DFT results

With r2SCAN, we obtain for Sn replacing In in zinc-blende indium(III) arsenide (charge state +1) (remark: the host's gap nearly or wholly closes in this functional) a radial force constant kr between Sn and each of its 4 nearest As neighbours of 5.4 eV/Å².